{"compound": "NaPaRb2S4", "space_group": "#10", "method": "HSE06", "calculated band gap [eV]": 2.81}
{"compound": "CuPdSn2", "space_group": "#164", "method": "r2SCAN", "reflectance (450 nm) [%]": 71, "reflectance (550 nm) [%]": 75, "reflectance (633 nm) [%]": 71, "reflectance (650 nm) [%]": 70}
{"compound": "AgAlLaZn2", "space_group": "#44", "method": "r2SCAN", "unscreened plasma energy of free electrons [eV]": 5.00, "least unscreened plasma energy over polarisations [eV]": 4.77, "lowest plasmon [eV]": 11.98, "plasmonic quality −ε1/ε2 at 633 nm": 0.31, "sunlight absorbed by an opaque piece [%]": 36, "daylight through a 10 nm film [%]": 30}
{"compound": "AgInSnSe4", "space_group": "I-4", "method": "r2SCAN+rVV10", "electrons per atom (filled shells, Ag 4d)": 9.8, "band centre from the valence band top (filled shells, Ag 4d) [eV]": -2.97, "electrons per atom (filled shells, In 5s)": 1.0, "band centre from the valence band top (filled shells, In 5s) [eV]": -6.01, "electrons per atom (filled shells, In 5p)": 1.6, "electrons per atom (filled shells, Sn 5s)": 1.3}
{"compound": "O13Pb4Sb3Sc", "space_group": "#160", "method": "HSE06", "calculated least direct gap [eV]": 3.13, "calculated band gap with spin-orbit coupling [eV]": 2.31, "calculated least direct gap with spin-orbit coupling [eV]": 3.00}
{"compound": "ordered CsYbAs0.5P0.5", "space_group": "#99", "method": "r2SCAN+rVV10", "volume [Å³ per atom]": 34.3}
{"compound": "AgAuSr", "space_group": "#187", "method": "r2SCAN", "volume [Å³ per atom]": 25.9}
{"compound": "GaRh5Sc4", "space_group": "#123", "method": "r2SCAN", "electrons per atom (filled shells, Sc 3d)": 1.8, "band centre from the Fermi level (filled shells, Sc 3d) [eV]": -2.74, "electrons per atom (filled shells, Rh 4d)": 8.4, "band centre from the Fermi level (filled shells, Rh 4d) [eV]": -2.92, "electrons per atom (filled shells, Ga 4s)": 1.1, "band centre from the Fermi level (filled shells, Ga 4s) [eV]": -7.62}
{"compound": "CuLa2Pd6", "space_group": "#12", "method": "r2SCAN", "elastic constant (C11) [GPa]": 170, "elastic constant (C12) [GPa]": 99.0, "elastic constant (C13) [GPa]": 89.5, "elastic constant (C22) [GPa]": 178, "elastic constant (C23) [GPa]": 99.2, "elastic constant (C33) [GPa]": 144}
{"compound": "NiRh2Zn3Zr3", "space_group": "#189", "method": "r2SCAN", "electrons per atom (filled shells, Zr 4d)": 3.2, "band centre from the Fermi level (filled shells, Zr 4d) [eV]": -2.43, "electrons per atom (filled shells, Ni 3d)": 9.0, "band centre from the Fermi level (filled shells, Ni 3d) [eV]": -1.84, "electrons per atom (filled shells, Rh 4d)": 8.4, "band centre from the Fermi level (filled shells, Rh 4d) [eV]": -3.08}
{"compound": "ULMOF-2 (dilithium biphenyldicarboxylate)", "method": "r2SCAN+rVV10", "electrons per atom (filled shells, H 1s)": 0.7, "band centre from the valence band top (filled shells, H 1s) [eV]": -5.45, "electrons per atom (filled shells, C 2p)": 2.7, "band centre from the valence band top (filled shells, C 2p) [eV]": -4.51, "electrons per atom (filled shells, O 2p)": 4.8, "band centre from the valence band top (filled shells, O 2p) [eV]": -3.01}
{"compound": "AsCu2", "space_group": "#129", "method": "r2SCAN", "remark": "metallic, and in good metals electrons carry most of the heat", "electronic thermal conductivity by Wiedemann Franz at 300 K [W/(m K)]": 54, "bulk over shear modulus": 3.77, "longitudinal sound speed [km/s]": 4.51, "transverse sound speed [km/s]": 2.00, "mean sound speed [km/s]": 2.25, "Debye temperature [K]": 278, "minimum lattice thermal conductivity [W/(m K)]": 0.81}
{"compound": "Ba3YNb2O9", "space_group": "P-3m1", "method": "r2SCAN", "mean Bader charge (Ba) [e]": 1.58, "mean Bader charge (Y) [e]": 2.17, "mean Bader charge (Nb) [e]": 2.68, "mean Bader charge (O) [e]": -1.36}
{"compound": "Nb3SeI6Cl", "space_group": "P3m1", "method": "r2SCAN+rVV10", "electrons per atom (filled shells, Cl 3p)": 5.5, "band centre from the valence band top (filled shells, Cl 3p) [eV]": -3.77}
{"compound": "KSSeY", "space_group": "#160", "method": "r2SCAN", "r2SCAN gap without the coupling [eV]": 2.42}
{"compound": "Zr2ZnAl3", "space_group": "R-3m", "method": "r2SCAN", "permittivity at 633 nm (ε1)": 7.8, "permittivity at 633 nm (ε2)": 28}